Computed values

CaNiIn in Pnma, #62 / r2SCAN / states at the Fermi level: 0.55 per eV per atom
Y6As3PS2 in C2/m / r2SCAN / permittivity at 633 nm (ε1): 6.6 / permittivity at 633 nm (ε2): 3.5
Sr2NiIrO6 in Fm-3m / r²SCAN+U shifted to the HSE06 gap / direct absorption at 589 nm: 0.42 per μm / efficiency of an ideal solar cell 0.5 μm thick by direct absorption: 17.7 %
PtTeIBr in P2₁/m, #11 / r²SCAN+rVV10 shifted to the HSE06 gap / refractive index at 589 nm (at 3° from a): 4.53 / refractive index at 589 nm (along b): 5.41 / refractive index at 589 nm (nearly perpendicular to the ab plane): 5.64
CuCdCl₄·4H₂O in P-1, #2 / r²SCAN+U+rVV10 / nearest neighbours (O–H): 0.97 Å / nearest neighbours (Cu–O): 1.93 Å / nearest neighbours (H–Cl): 2.25 Å / nearest neighbours (Cu–Cl): 2.34 Å / nearest neighbours (Cd–Cl): 2.60 Å
YPd₁₅In₄ in P4/mmm, #123 / r2SCAN / volume: 16 Å³ per atom
Ag₄Au₃Sn in Immm, #71 / r2SCAN / electrons per atom (filled shells, Ag 4d): 9.9 / band centre from the Fermi level (filled shells, Ag 4d): -4.78 eV / electrons per atom (filled shells, Au 5d): 9.8 / band centre from the Fermi level (filled shells, Au 5d): -4.43 eV / electrons per atom (filled shells, Sn 5s): 1.7 / band centre from the Fermi level (filled shells, Sn 5s): -7.37 eV
Sc₃CoRu₂ in P4/mmm, #123 / r2SCAN / log moment slope with log volume: 2.09 / hydrostatic bulk modulus: 129 GPa
Sc3CuN in Imma / r2SCAN / absorption of a small sphere in water (400 to 700 nm): 16 μm²/μm³ / absorption of a small sphere in water (700 to 1350 nm): 6.5 μm²/μm³
K₃TlU₂Se₆ in C2/m, #12 / r²SCAN+rVV10 / energy of formation: -1.4 eV per atom
Cs₂CaCdP₂ in P-4m2, #115 / r²SCAN+rVV10 shifted to the HSE06 gap / refractive index at long wavelengths: 2.60 / electronic permittivity: 6.73 / refractive index at 589 nm: 3.01 / birefringence at long wavelengths: 0.077 / birefringence at 589 nm: 0.076 / onset of direct absorption at 1 per μm: 1.90 eV
Rb₃TlTe₄ in Immm, #71 / r²SCAN+rVV10 shifted to the HSE06 gap / refractive index at 589 nm (along a): 1.96 / refractive index at 589 nm (along b): 5.69 / refractive index at 589 nm (along c): 2.28
NbZn₂Ga in P4/mmm, #123 / r2SCAN / plasma frequency: 4.98 eV / rms Fermi velocity: 8.42 ×10⁵ m/s / resistivity times mean free path: 17.7 ×10⁻¹⁶ Ω m² / lowest plasma frequency: 4.84 eV / highest plasma frequency: 5.06 eV / resistivity times mean free path along best axis: 17.3 ×10⁻¹⁶ Ω m²
MgTa5Ir6 in Immm / r2SCAN / elastic constant (C11): 382 GPa / elastic constant (C12): 213 GPa / elastic constant (C13): 204 GPa / elastic constant (C22): 428 GPa / elastic constant (C23): 201 GPa / elastic constant (C33): 409 GPa
KAuS in Cmcm, #63 / r²SCAN+rVV10 / mean electron mass: 0.46 electron masses
Rb₂UCl₅F in Cm, #8 / r²SCAN+U / energy above hull: 26 meV/atom / density: 3.54 g/cm³